Formula & Symmetry & Theory & Plasma frequency ωp [eV] & Fermi velocity vF (rms) [×10⁵ m/s] & Interconnect figure of merit ρλ [×10⁻¹⁶ Ω m²] & ħω_p,min [eV] & Plasma frequency along the direction where it is highest [eV] & Resistivity–mean free path product along the best axis [×10⁻¹⁶ Ω m²] \\
\hline
ordered Sr1.5Ca0.5Ga & Immm & r2SCAN & 2.20 & 3.26 & 38.8 & 0.70 & 2.83 & 24.7 \\
Rb7N12Se & R-3 & r2SCAN & 0.88 & 1.25 & 86.2 & 0.81 & 0.92 & 78.6 \\